At the r2SCAN level, IrGa4Al in I4/mcm shows a density ρ of 8.30 g/cc, an energy relative to competing phases of 21 meV/atom, a cohesive energy of 4.02 eV/atom and a N(E_F) of 0.39 per eV per atom.
According to HSE06, Cd₂Si₂As₃P in C2, no. 5 has a κ_ph at 300 K along the most thermally conductive direction, from the BTE at the HSE06 level of 10.02 W/(m K).
According to isotropic Eliashberg theory in PBEsol, Li₂Ag₇Ga₃ in I4/mmm, no. 139 has a superconducting critical temperature T_c from the isotropic Eliashberg equations of 0.4 K.
According to AMSET without the carriers' screening of phonons (r²SCAN's bands fitted to HSE06's, with spin-orbit coupling), La₃CuSiSe₇ in P6₃, no. 173 has a relative contribution of polar optical phonons to electron scattering in the pure crystal at 900 K of 97 %, a ratio of the maximum n-type power factor along the best axis to the worst-axis power factor at the same carrier concentration (AMSET, 900 K) of 3.6, an AMSET-calculated best-axis power factor (PF) at 900 K, maximized over electron concentration of 8.6 μW/(cm K²), an AMSET n-type conductivity at 900 K for n = 10¹⁹ cm⁻³ of 7 S/cm and an electron mobility at n = 10¹⁹ cm⁻³ and 900 K (AMSET) of 5 cm²/(V s).
At the r2SCAN level, the (551) antimony sesquioxide surface in Fd3̄m, no. 227 shows a surface energy γ of 0.11 J m⁻².
According to r2SCAN, the (131) BiCu₃O₆ surface in Cmmm, no. 65 (remark: perhaps lowered by a distortion) has a surface energy γ of 0.54 J m⁻².
At the r2SCAN level, Y₂MgN in Cmcm, no. 63 (no spin) shows a heat of formation of -0.96 eV/atom.
According to r²SCAN+rVV10, LaNiIn₄ in Cmcm, no. 63 has a rigidity modulus of 39 GPa and an E-modulus of 99 GPa.
According to r²SCAN+U, vanadium(IV) oxide(M1) in P2₁/c, no. 14 has a calculated E_g (direct) of 0.72 eV.
According to HSE06, chalcopyrite lithium aluminum ditelluride has a calculated energy gap of 3.13 eV.
According to r²SCAN+rVV10, CuCdGaS₃ in C222₁, no. 20 has an atomic volume of 20.4 Å3/atom.
At the r2SCAN level, Y₄Co₃Cu in Pmm2, no. 25 shows a heat of formation of -0.09 eV/atom.
At the r2SCAN level, Ho3Tl4 in R-3 shows a superconducting gap variation over the Fermi surface (r2SCAN) of 22 %, a r2SCAN superconducting coherence length in the clean limit of 94 nm, a clean-limit London penetration depth (r2SCAN) of 87 nm, a λ × mean-squared phonon energy of 49.2 meV² and an Allen-Dynes logarithmic average frequency ω_ln calculated with the r2SCAN functional of 5.6 meV.
According to r2SCAN, Y₂SiP in Cmcm, no. 63 has a calculated energy gap of 0.00 eV.
According to r²SCAN, from the Fermi surface, Co2Si3 in Pcca has an average unscreened plasma frequency of 3.27 eV.
According to derived from AMSET without the carriers' screening of phonons (r²SCAN's bands fitted to HSE06's, with spin-orbit coupling), and from the phonons' Boltzmann equation (r²SCAN+rVV10), MgCd₂Se₃ in Imm2, no. 44 has a peak n-type ZT at 900 K with the lattice thermal conductivity scaled from 300 K of 0.252.